r²SCAN+rVV10 gives NbMoSe2Te2 in P-6m2, no. 187 (remark: doubtful: it includes the strain energy of another functional's geometry) an enthalpy of formation of -0.63 eV per atom.
LDA predicts that BaCaTi2O6 in Fm-3m, no. 225 has an enthalpy of formation of -3.50 eV per atom.
SevenNet-0 (machine-learned potential) gives Fe2Co5Ni3 in P3m1 an enthalpy of formation of 0.06 eV per atom.
GGA-PBEsol predicts that P3Sb in Pm, no. 6 has an enthalpy of formation of 0.10 eV per atom.
PET-MAD-S 1.6 (machine-learned potential) predicts that SnGeSi12 in R3m, no. 160 has an enthalpy of formation of 0.05 eV per atom.
optB88-vdW predicts that GeSiO4 in C222_1, no. 20 (remark: doubtful: it includes the strain energy of another functional's geometry) has an enthalpy of formation of -2.19 eV per atom.
GGA-PBE predicts that Pt4NiSi5 in P3m1, no. 156 has an enthalpy of formation of -0.49 eV per atom.
r²SCAN gives Sc2GaAlO6 in R3 (remark: doubtful: it includes the strain energy of another functional's geometry) an enthalpy of formation of -3.25 eV per atom.
r²SCAN predicts that K2PtC2 in P-3m1 has an enthalpy of formation of -0.23 eV per atom.
PET-OMAD-S (machine-learned potential) gives CaCu5 in P6/mmm, no. 191 an enthalpy of formation of -0.11 eV per atom.
PET-MAD-S 1.6 (machine-learned potential) predicts that a sheet of WMoS4 has an enthalpy of formation of -0.96 eV per atom.
PW91 gives HfTi2GeO8 in Pmm2, no. 25 (remark: doubtful: it includes the strain energy of another functional's geometry) an enthalpy of formation of -2.78 eV per atom.
r²SCAN+rVV10 gives Ge2HfSnO6 in P4/mmm, no. 123 an enthalpy of formation of -1.71 eV per atom.
r²SCAN gives Tl2PbSnF6 in P4/mmm, no. 123 an enthalpy of formation of -2.14 eV per atom.
GGA-PBEsol gives CoCu2Al in P4mm, no. 99 an enthalpy of formation of -0.16 eV per atom.
GGA-PBEsol gives a 2D form of Zr4Se7S an enthalpy of formation of -1.21 eV per atom.